{"formula": "α-cristobalite SiO2(101) with 4.9 single Si-OH groups per nm²", "case": "reaction O-AlMe2* + H → O-AlMe(CH2)* + H2 (hydrogen abstraction by a radical; following O-H* + AlMe3 → O-AlMe2* + CH4; the grafted Al is bonded to one O and one OH of the surface), lateral cell area of 1.63 nm²", "xc": "r²SCAN+rVV10", "remark": "not checked against measurements", "activation energy from the adsorbed state [eV]": 0.19, "transition-state energy relative to the separated reactants [eV]": 0.10, "reverse activation barrier measured from the adsorbed final state [eV]": 0.44, "overall reaction barrier, maximum energy rise from any state to a subsequent state, including product desorption [eV]": 0.19}
{"formula": "Si(100)-(2×1), with one F on each dimer atom", "case": "etch step F2(g) → F (on a further Si and a further Si) + F (on a further Si), with the surface's Si-Si parted (the first reaction of F2 near the C-Si back bond of (*Si)CF3; once the site has reacted with 2 F2; C in place of the reacting Si atom), 1.18 nm² cell", "xc": "r²SCAN+rVV10", "remark": "this method missed its lab check on barriers; another bond may react more easily; the saddle may be that of another motion", "activation energy from the adsorbed state [eV]": 0.06, "transition-state energy relative to the separated reactants [eV]": -0.12, "reverse barrier [eV]": 5.59, "overall barrier height (largest energy of any state relative to any preceding state) [eV]": 0.06}